{"compound": "Co2ZrSb2", "space_group": "I4/mmm", "method": "MACE-MPA-0 (machine-learned potential)", "remark": "doubtful: it relaxed to a cell whose proportions differ from the given one's by over 8%", "Hill shear modulus [GPa]": 35.78, "Young's modulus (Voigt–Reuss–Hill average) [GPa]": 98.62, "C11 [GPa]": 159.0, "C12 [GPa]": 120.1, "C13 [GPa]": 116.8, "C33 [GPa]": 193.2}
{"compound": "In4PAs3", "space_group": "I-42m", "method": "DFT (LDA)", "Hill shear modulus [GPa]": 29.30, "Young's modulus (Voigt–Reuss–Hill average) [GPa]": 76.13, "C11 [GPa]": 88.41, "C12 [GPa]": 50.47, "C13 [GPa]": 50.54, "C33 [GPa]": 88.36}
{"compound": "Ta2K3PO9", "space_group": "P-3m1", "method": "DFT-PBEsol", "Hill shear modulus [GPa]": 143.2, "Young's modulus (Voigt–Reuss–Hill average) [GPa]": 350.4, "C11 [GPa]": 397.6, "C12 [GPa]": 114.5, "C13 [GPa]": 120.1}
{"compound": "RuYKH6", "space_group": "F-43m", "method": "MACE-MPA-0 (machine-learned potential)", "Hill shear modulus [GPa]": 31.98, "Young's modulus (Voigt–Reuss–Hill average) [GPa]": 81.72, "C11 [GPa]": 109.8, "C12 [GPa]": 36.93, "C44 [GPa]": 29.31, "Poisson's ratio (Hill)": 0.278}
{"compound": "Zn3HgS3Se", "space_group": "R3m", "method": "Stillinger-Weber (force field)", "Hill shear modulus [GPa]": 27.96, "Young's modulus (Voigt–Reuss–Hill average) [GPa]": 75.32, "C11 [GPa]": 123.7, "C12 [GPa]": 61.52, "C13 [GPa]": 60.41, "C33 [GPa]": 127.6}
{"compound": "MoCaN2", "space_group": "P6_3/mmc", "method": "DFT-PBEsol", "Hill shear modulus [GPa]": 162.7, "Young's modulus (Voigt–Reuss–Hill average) [GPa]": 397.2, "C11 [GPa]": 442.6, "C12 [GPa]": 155.9, "C13 [GPa]": 107.9, "C33 [GPa]": 504.8}
{"compound": "Mg4P2O", "space_group": "I4/mmm", "method": "MACE-MPA-0 (machine-learned potential)", "Hill shear modulus [GPa]": 48.30, "Young's modulus (Voigt–Reuss–Hill average) [GPa]": 122.5, "C11 [GPa]": 166.1, "C12 [GPa]": 45.69, "C13 [GPa]": 50.59, "C33 [GPa]": 168.4}
{"compound": "V2HfScP2", "space_group": "I4mm", "method": "PET-OMAD-S (machine-learned potential)", "Hill shear modulus [GPa]": 75.88, "Young's modulus (Voigt–Reuss–Hill average) [GPa]": 196.5, "C11 [GPa]": 212.1, "C12 [GPa]": 174.3, "C13 [GPa]": 89.12, "C33 [GPa]": 309.8}
{"compound": "LaKPo2", "space_group": "P6_3/mmc", "method": "vdW-DF-C09", "Hill shear modulus [GPa]": 14.83, "Young's modulus (Voigt–Reuss–Hill average) [GPa]": 37.48, "C11 [GPa]": 46.12, "C12 [GPa]": 18.47, "C13 [GPa]": 17.28}
{"compound": "ZnHg3S4", "space_group": "R3m", "method": "MACE-MPA-0 (machine-learned potential)", "Hill shear modulus [GPa]": 16.77, "Young's modulus (Voigt–Reuss–Hill average) [GPa]": 45.36, "C11 [GPa]": 76.14, "C12 [GPa]": 37.29, "C13 [GPa]": 35.26, "C33 [GPa]": 94.28}
{"compound": "Zn3Au2Sc3", "space_group": "P-62m", "method": "PET-OMAD-S (machine-learned potential)", "Hill shear modulus [GPa]": 36.23, "Young's modulus (Voigt–Reuss–Hill average) [GPa]": 95.91, "C11 [GPa]": 130.0, "C12 [GPa]": 69.20, "C13 [GPa]": 74.94, "C33 [GPa]": 117.7}
{"compound": "Cd5MgS2Te4", "space_group": "P3m1", "method": "PET-MAD-S 1.6 (machine-learned potential)", "Hill shear modulus [GPa]": 13.47, "Young's modulus (Voigt–Reuss–Hill average) [GPa]": 36.55, "C11 [GPa]": 61.98, "C12 [GPa]": 33.75, "C13 [GPa]": 29.90, "C33 [GPa]": 72.32}
{"compound": "CsPbIrH6", "space_group": "P3m1", "method": "DFT-PBEsol", "Hill shear modulus [GPa]": 10.70, "Young's modulus (Voigt–Reuss–Hill average) [GPa]": 27.34, "C11 [GPa]": 48.57, "C12 [GPa]": 19.95, "C13 [GPa]": 8.31}
{"compound": "GaInScMg", "space_group": "Pmmm", "method": "PET-OMat-S (machine-learned potential)", "Hill shear modulus [GPa]": 38.70, "Young's modulus (Voigt–Reuss–Hill average) [GPa]": 95.72, "Poisson's ratio (Hill)": 0.237, "aggregate compressional wave velocity VP [km/s]": 4.654, "isotropic aggregate VS [km/s]": 2.733, "θD^el [K]": 330.4}
{"compound": "Hg3ZnS2Te2", "space_group": "R3m", "method": "DFT-PBEsol", "Hill shear modulus [GPa]": 16.44, "Young's modulus (Voigt–Reuss–Hill average) [GPa]": 44.54, "C11 [GPa]": 77.31, "C12 [GPa]": 39.28, "C13 [GPa]": 35.01, "C33 [GPa]": 86.15}
{"compound": "Mo3Ta2C2N3", "space_group": "P3m1", "method": "SevenNet-l3i5 (machine-learned potential)", "Hill shear modulus [GPa]": 121.3, "Young's modulus (Voigt–Reuss–Hill average) [GPa]": 319.3, "C11 [GPa]": 437.8, "C12 [GPa]": 205.0, "C13 [GPa]": 194.0, "C33 [GPa]": 560.5}
{"compound": "Zn3CdSe2STe", "space_group": "Cm", "method": "PET-OMAD-S (machine-learned potential)", "Hill shear modulus [GPa]": 22.93, "Young's modulus (Voigt–Reuss–Hill average) [GPa]": 60.48, "highest phonon frequency at q = 0 for the cell used in the calculation [cm^-1]": 281.6, "ΔE_mix vs. Cm CdZn3S3Te and Cm CdZn3Se3Te [meV per atom]": 2.068, "Poisson's ratio (Hill)": 0.319, "aggregate compressional wave velocity VP [km/s]": 4.013}
{"compound": "SnCdSeO6", "space_group": "P312", "method": "DFT-PBEsol", "Hill shear modulus [GPa]": 48.74, "Young's modulus (Voigt–Reuss–Hill average) [GPa]": 129.4, "C11 [GPa]": 267.6, "C12 [GPa]": 138.8, "C13 [GPa]": 67.35}
{"compound": "In2Ga2P2SbAs", "space_group": "P2", "method": "DFT-PBEsol", "Hill shear modulus [GPa]": 32.39, "Young's modulus (Voigt–Reuss–Hill average) [GPa]": 82.72, "highest phonon frequency at q = 0 for the cell used in the calculation [cm^-1]": 310.1, "ΔE_mix vs. P2221 InGaPAs and P2221 InGaPSb [meV per atom]": 9.287, "Poisson's ratio (Hill)": 0.277, "theoretical Vickers hardness (Hv, empirical model) [GPa]": 4.891}
{"compound": "V2TiC2", "space_group": "R-3m", "method": "SevenNet-l3i5 (machine-learned potential)", "Hill shear modulus [GPa]": 95.17, "Young's modulus (Voigt–Reuss–Hill average) [GPa]": 233.9, "C11 [GPa]": 327.7, "C12 [GPa]": 90.52, "C13 [GPa]": 75.90, "C33 [GPa]": 195.6}
{"compound": "CaIr2BP", "space_group": "I4mm", "method": "PET-OMat-S (machine-learned potential)", "Hill shear modulus [GPa]": 68.51, "Young's modulus (Voigt–Reuss–Hill average) [GPa]": 159.6, "C11 [GPa]": 298.6, "C12 [GPa]": 129.6, "C13 [GPa]": 30.52, "C33 [GPa]": 45.90}
{"compound": "Hg2Ag4CaSr5", "space_group": "C2/m", "method": "PET-OMat-S (machine-learned potential)", "Hill shear modulus [GPa]": 12.58, "Young's modulus (Voigt–Reuss–Hill average) [GPa]": 32.89, "Poisson's ratio (Hill)": 0.308, "aggregate compressional wave velocity VP [km/s]": 2.757, "isotropic aggregate VS [km/s]": 1.453, "θD^el [K]": 154.9}
{"compound": "CdBeGeS2O2", "space_group": "C2", "method": "MACE-MPA-0+D3(BJ) (machine-learned potential)", "Hill shear modulus [GPa]": 33.93, "Young's modulus (Voigt–Reuss–Hill average) [GPa]": 88.54, "highest phonon frequency at q = 0 for the cell used in the calculation [cm^-1]": 749.4, "ΔE_mix vs. I-4 BeCdGeO4 and I-4 BeCdGeS4 [meV per atom]": 36.42, "Poisson's ratio (Hill)": 0.305, "aggregate compressional wave velocity VP [km/s]": 5.226}
{"compound": "Mo2CoPt5", "space_group": "Amm2", "method": "SevenNet-0 (machine-learned potential)", "Hill shear modulus [GPa]": 54.96, "Young's modulus (Voigt–Reuss–Hill average) [GPa]": 153.2, "highest phonon frequency at q = 0 for the cell used in the calculation [cm^-1]": 161.4, "ΔE_mix vs. P63/mmc MoCo3 and P63/mmc MoPt3 [meV per atom]": -12.13, "Poisson's ratio (Hill)": 0.393, "aggregate compressional wave velocity VP [km/s]": 4.306}